low-density amorphous InGaZnO$_{4}$ (5.53 g/cm³), O atom (bonded to 2 In, 1 Ga and 1 Zn; 3.90 Å from the defect) at an O vacancy (charge +2; the missing O was bonded to 2 Ga and 1 Zn; nearest metals Ga at 1.8 Å, Zn at 2.0 Å, Ga at 2.1 Å, Ga at 3.3 Å and Ga at 3.7 Å) / r2SCAN (remark: not checked against measurements; a learned potential made the glass; without the cell's charged background, about 0.2 eV higher per unit of positive charge; with the core hole its sign may differ) / initial-state O 1s core-level binding energy shift relative to the O average in the defect-free film: 0.08 eV / O 1s BE shift (initial state only, same atom, defective minus pristine): 0.16 eV